Computed values

At the transition-state theory on HSE06-D3(BJ)//r²SCAN+rVV10 level, the reaction SnH3* + H* → SnH2* + H2(g) (elimination from an adsorbed fragment; the group's H leaves with the other site's H) at neighbouring atoms of two dimers in one row (Ge-SnH3 and Ge-H) on otherwise H-terminated Ge(001)-(2×1) (2.56 nm² cell) (remark: not checked against measurements) shows a log10 of the rate constant in s⁻¹ at 300 °C of -1.0, a log10 of the rate constant in s⁻¹ at 400 °C of 1.4 and a log10 of the rate constant in s⁻¹ at 500 °C of 3.1. At the HSE06 hybrid DFT level, O-site N neighboring O-site N (N_O–N_O) in zircon (ZrSiO₄) (charge +1, spin 1/2, about C1 symmetry, nucleus: Zr with 7 O at 2.10 to 2.29 Å and 1 N at 2.43 Å, 3.3 Å from the atom with the most spin) (remark: a lower, rearranged state exists) shows a ⁹¹Zr quadrupole coupling constant CQ of -30.1 MHz, an EFG asymmetry (Vxx − Vyy)/Vzz of 0.75, an atomic spin population (Voronoi partitioning) of 0.031 electrons, a net s-electron spin within the atom's projector augmented-wave sphere of 0.005 electrons, a p-projected spin magnetization within the atom's PAW sphere of 0.003 electrons and a d-projected spin magnetization within the atom's PAW sphere of 0.016 electrons. According to r2SCAN meta-GGA, Ta-site Pt (Pt_Ta) in tetragonal TiTaN₂ (space group I4₁/amd, no. 141) (an ordered alloy) (remark: not checked against measurements) has a solution energy of Pt relative to bulk Pt and bulk Ta of 4.24 eV. According to HSE06-D3(BJ)//r²SCAN+rVV10, the reaction O-H* + (O)2Zr(C5H5)(NMe2)* → (O)3Zr(C5H5)* + HNMe2 (later ligand exchange; following O-H* + ZrCp(NMe2)3 → O-Zr(C5H5)(NMe2)2* + HNMe2 and then O-H* + O-Zr(C5H5)(NMe2)2* → (O)2Zr(C5H5)(NMe2)* + HNMe2; the grafted Zr is bonded to three O of the surface) on hydroxylated m-HfO₂(001) (7.6 bridging OH nm⁻²) (1.06 nm² cell) has a post-reaction slab LUMO (vs. vacuum, any volatile product removed) of -2.14 eV.